Compound  Case  Theory  Remark  Result
adsorbate-free Ru(0001)  C atom (in C6H18HfN3; bonded to 3 H and N; C-N 1.45 Å; one of 5 alike) of the adsorbed product of the step Hf(NMe2)4 → Hf(NMe2)3* + NMe2*, adsorbed at an areal density of 0.99/nm²  r²SCAN ΔSCF on r²SCAN+rVV10 geometries  not checked against measurements; the product may have lower forms; the hole is probably overscreened in this small cell; a charge-transfer final state, so the main line may lie higher  BE(C 1s) + Φ(adsorbate-free surface) − BE(C 1s, C bonded to 3 H and N in Hf(NMe2)4 gas) 0.49 eV; final-state (screening) part of the C 1s shift (relative to C bonded to 3 H and N in gaseous Hf(NMe2)4, after adding the adsorbate-free surface's work function) -1.46 eV
(101) surface of α-cristobalite SiO2 with a single-silanol density of 4.9 nm⁻²  C atom (in C3H10HfNO2; bonded to 3 H and C) of the adsorbed product of the step O-Hf(NEtMe)2(OH)* + H2O → O-Hf(NEtMe)(OH)2* + HNEtMe (earlier: Hf(NEtMe)4 binds at O-H and loses NEtMe as HNEtMe, then H2O replaces the grafted group's NEtMe with OH, releasing HNEtMe), adsorbed at an areal density of 0.61/nm²  PBEsol ΔSCF on r²SCAN+rVV10 geometries  not checked against measurements; the product may have lower forms  BE(C 1s) − BE(C 1s of C bonded to 3 H and one C in Hf(NEtMe)4 gas) 0.21 eV